Computed values

## V4WRu [P4/mmm, no. 123], (101)-oriented surface, 11.3 Å thick film
r2SCAN+SOC results
remark: doubtful: it includes the strain energy of another functional's geometry
specific surface energy: 3.24 J/m2

## Au3Cu7Ga4 [P-1, no. 2], neutral Ga-site vacancy (next to 4 Au and 6 Cu), 28-atom cell, μi = μi(pure element)
vdW-DF-cx results
remark: doubtful: it includes the strain energy of another functional's geometry
ΔEf: 1.40 eV